Computed values

Within HSE06, interstitial H in β-Si3N4 in P63/m (net spin 0 μB at charge +1 and 1 μB at charge 0, in a metastable form at charge 0) (remark: one charge is never the lowest (negative U)) is found to have a trap level Et − Ev (+/0) of 5.27 eV and a trap depth Ec − Et (+/0) of 0.50 eV. Within transition-state theory on optB88-vdW//r2SCAN+rVV10, the reaction O-H* + MoCl5 → O-MoCl4* + HCl at a full inhibitor layer of benzotriazole (bound by benzotriazole + OH* → C6H4N3* + H2O; 2.1 per nm²) on a-SiO2 slab with 4.1 surface OH per nm² (cell footprint 1.45 nm², gas pressure set to 10 Pa) (remark: not checked against measurements; one patch of a glass that a learned potential made; the slab has a lower form; with estimated vibrations) is found to have an Arrhenius activation energy for reaction from the adsorbed state (400 °C) of 0.93 eV, a log k (base 10, k in s⁻¹) for the surface reaction from the adsorbed state at 400 °C of 6.2, a log10 of the reverse rate constant in s⁻¹ at 400 °C of 9.8 and a base-10 logarithm of the reactive sticking coefficient, 400 °C of -3.6. The Zr(i) defect in cubic diamond (C) (lowest-energy state along the hop path) was studied in PBEsol (remark: depends on the cell's size; the same calculation in r2SCAN missed its lab check), where its defect relaxation volume for q = 0 equals 27.0 Å3. an isolated pair of neutral S and Ni atoms (lowest electronic state found, classical scattering by the repulsive part of the potential, by centre-of-mass energy) was studied in scalar-relativistic LDA (remark: not checked against measurements), where its momentum-transfer cross section at 100 eV equals 2.80 Å², its momentum-transfer cross section at 300 eV equals 1.74 Å², its momentum-transfer cross section at 1000 eV equals 0.916 Å² and its momentum-transfer cross section at 3000 eV equals 0.432 Å². Within HSE06 (partly with r2SCAN force constants) + T-matrix and Boltzmann transport, the Mn(In) defect in zincblende InP (charge state -1, 5 unpaired electrons, free-carrier scattering neglected, defect concentration 1 × 10²⁰ cm⁻³) (remark: the same calculation in r2SCAN missed its lab check on dopants that give free carriers; the defect's scattering is probably a little low; leaves out scattering by the defect's spin or reorientation; the change in the bonds probably reaches beyond the atoms calculated) is found to have a mean phonon scattering rate at 0.5 THz due solely to defect-induced IFC changes of 0.015 ns⁻¹, a mean phonon scattering rate at 1 THz due solely to defect-induced IFC changes of 0.32 ns⁻¹, a mean phonon scattering rate at 1.5 THz due solely to defect-induced IFC changes of 2.7 ns⁻¹, a mean phonon scattering rate at 2 THz due solely to defect-induced IFC changes of 10 ns⁻¹ and a mean phonon scattering rate at 3 THz due solely to defect-induced IFC changes of 19 ns⁻¹. Within detailed balance with unit sticking on RPBE//rev-vdW-DF2, HCHO adsorbed on the W(110) surface (remark: the same calculation in rev-vdW-DF2 missed its lab check on binding energies) is found to have a log10 k_des (s⁻¹) at 200 °C of 0.0, a log10 k_des (s⁻¹) at 300 °C of 3.0 and a log10 k_des (s⁻¹) at 400 °C of 5.1. The mean line of the regular O atoms inside the orthorhombic HfO2 in a stack of interface model of orthorhombic HfO2(100) on a-SiO2 was studied in r2SCAN ΔSCF on HSE06 geometries (remark: one small model of the interface), where its core-level O 1s binding energy (from the valence band maximum of orthorhombic HfO2, calibrated to one measured line) equals 528.09 eV. An O atom (bonded to 2 In and 2 Zn; 3.03 Å from the defect) at interstitial H (charge +1; as a hydroxyl; nearest metals Zn at 2.6 Å, Ga at 2.6 Å, Zn at 2.7 Å, In at 2.8 Å and In at 3.2 Å) in amorphous InGaZnO4 (cooled at 3 K/ps) was studied in r²SCAN (remark: such values missed their lab check; a learned potential made the glass; includes a lasting rearrangement of the glass), where its ¹⁷O C_Q equals 1.77 MHz and its EFG asymmetry parameter η equals 0.58. Within r2SCAN+rVV10 on r2SCAN geometries, one impact of a neutral 15 eV Ar atom on bare Mo(110) (incident along the normal, aimed at a point 0.1 Å from the highest Mo atom, on a line that passes 0.10 Å from Mo at the top and 1.47 Å from Mo 2.1 Å below the top, slab at 0 K, at the moment of the greatest force on the projectile) (remark: not checked against measurements; one trajectory, not a mean) is found to have a potential energy with respect to the substrate at rest and the projectile at infinite separation of 11.25 eV. Within PBEsol (partly with r2SCAN force constants) + T-matrix and Boltzmann transport, the As(i) defect in Si-I (+1 charge state, 1 × 10²⁰ defects per cm³, excluding phonon scattering by free carriers) (remark: the same calculation in r2SCAN missed its lab check on dopants that give free carriers; from a small supercell, whose images affect the defect strongly) is found to have a mean phonon scattering rate at 1 THz due solely to defect-induced IFC changes of 0.31 ns⁻¹, a mean phonon scattering rate at 1.5 THz due solely to defect-induced IFC changes of 2.1 ns⁻¹, a mean phonon scattering rate at 2 THz due solely to defect-induced IFC changes of 13 ns⁻¹, a mean phonon scattering rate at 3 THz due solely to defect-induced IFC changes of 110 ns⁻¹, a mean phonon scattering rate at 4 THz due solely to defect-induced IFC changes of 110 ns⁻¹ and a mean phonon scattering rate at 6 THz due solely to defect-induced IFC changes of 120 ns⁻¹. Within PBE0-D3(BJ), the gas-phase reaction [Sn(NH2)2]2 → 2 Sn(NH2)2 (remark: not checked against measurements) is found to have a 298 K dissociation enthalpy of 139.9 kJ/mol and a ΔS(298 K, 1 bar) for the reaction of 195 J/(mol K). Within HSE06, C on Be's site in wurtzite BeO in P63mc (charge +2) is found to have an on-site force constant of C along the softest direction of 41.9 eV/Å², a C self-force constant in the principal direction of intermediate stiffness of 43.0 eV/Å² and an on-site force constant of C along the stiffest direction of 43.0 eV/Å². Within binary-encounter-Bethe (BEB) theory on Hartree-Fock orbitals with an ωB97M-V threshold, gaseous AsO2(OH) (name: hydroxodioxoarsenic) (remark: not checked against measurements) is found to have a maximum total electron-impact ionization cross section of 6.84 Å² and a peak position of the electron-impact ionization cross section of 96 eV. Within HSE06 on r2SCAN+rVV10 geometries, monoclinic (P21/c) Hf0.5Zr0.5O2 with Ti on 25% of the cation sites (stress-free, one quasi-random Hf12Zr12Ti8O64 cell) (remark: not checked against measurements) is found to have an energy above the polar orthorhombic phase (Pca2_1) of -84.1 meV per formula unit. Within RPBE on rescaled r2SCAN geometries, a free-standing 0.43 nm thick (100) film of NiAl in Pm-3m (3 atomic layers, both faces Al-terminated) (remark: this method missed its lab check on elements' work functions) is found to have a work function Φ of 4.08 eV. Rh adatom on a free-standing 1T-PtSe2 monolayer with a nearest-neighbour Se divacancy across the layer, one vacancy in the top and one in the bottom face (as adsorbed) was studied in r2SCAN+rVV10 (remark: this method missed its lab check), where its perpendicular distance from the mid-plane of the sheet equals 1.35 Å.